Computed values

hexagonal CSi [No. 186], Si recoil, polytype 4H, site: one of the inequivalent positions, coordination: 4 C, cell: 192 atoms at 0 K, recoil direction: [0.83 -1 0.17 -0.06], angle to bonded-neighbor direction: 51°, impact parameter: 0.6 Å to C lying 3.6 Å ahead, recoil energy: 51.4 eV, one run
functional: r²SCAN molecular dynamics
residual C vacancy count: 1
residual Si vacancy count: 0.00
number of displaced atoms remaining (interstitial, off-site or antisite): 2
number of atoms that replaced another atom of the same element: 2
distance between the initial and final positions of the primary knock-on atom (PKA): 3.2 angstrom